Calculated properties

Crystal & Symmetry & System & Theory & Remark & Result \\
\hline
Co$_{2}$Ni$_{3}$Pt$_{5}$ & C2/m, #12 & - & DFT (r2SCAN) & - & density of states within about 0.2 eV of the Fermi level 0.856 states/eV per atom; spin polarisation near the Fermi level -62.17 %; largest spin moment on one atom 2.164 μB \\
Al$_{3}$InSTe$_{5}$ & Cm, #8 & at 3 GPa & DFT (r2SCAN) & doubtful & mean electron mass 0.26 m_e \\
Co12Cu3Pd & P-6m2 & - & DFT (LDA) & - & density of states within about 0.4 eV of the Fermi level 1.083 states/eV per atom; spin polarisation near the Fermi level -36.36 %; largest spin moment on one atom 1.520 μB \\
Bi$_{2}$CsNaO$_{12}$Ti$_{4}$ & Amm2, #38 & - & DFT (PBEsol) & - & calculated band gap 2.42 eV \\